monoclinic HfO2(-111) hydroxylated to 2.3 bridged and 2.3 terminal OH groups/nm², surface Hf atom (bonded to 6 O, and to N of the adsorbate; 1.5 Å below the adsorbate-free surface's top heavy atom) beside the adsorbed product of the step O-H* + O-Zr(C5H5)(NMe2)2* → (O)2Zr(C5H5)(NMe2)* + HNMe2 (earlier: ZrCp(NMe2)3 binds at O-H and loses NMe2 as HNMe2), coverage 0.76 per nm² by HSE06 ΔSCF on r2SCAN+rVV10 geometries (remark: its lab check passed, but had no case like this; its calibration, in a metal, may not carry over; the product may have lower forms; less sure for a transition metal in a compound) → Hf 4f7/2 core-level binding energy (CLBE, from the surface's pre-adsorption vacuum level, aligned to one measured peak) 21.20 eV